Calculated properties

Q: What does HISS give for an O vacancy with added Cl near the interface of amorphous Al2O3 on ZnO(11-20) (0.5 Å into the amorphous Al2O3 from interface 1) (remark: one site in one model; a lower structure may be missing; not checked against measurements)?
A: The binding energy with respect to free atomic chlorine (positive if favorable) for a Fermi level at the ZnO valence band edge is -1.06 eV, the binding energy relative to an isolated Cl atom with the Fermi level at midgap of ZnO (positive = bound) is 0.66 eV and the binding energy relative to an isolated Cl atom with the Fermi level at the conduction band minimum of ZnO (positive = bound) is 2.38 eV.

Task: estimate the HISS result for missing O atom with Cl added, near the boundary of amorphous HfO2 on amorphous SiO2 (distance from interface 1 into the amorphous HfO2: 1.2 Å) (remark: one site in one model; a nearby site is lower; a lower state of another sort isn't counted; a lower structure may be missing; includes a wider rearrangement of the stack; not checked against measurements).
Answer: energy required to remove the Cl atom to a free atom, with the Fermi level at the VBM of amorphous HfO2 0.55 eV and binding energy of Cl relative to a free Cl atom (positive if bound), Fermi level at midgap of amorphous HfO2 3.73 eV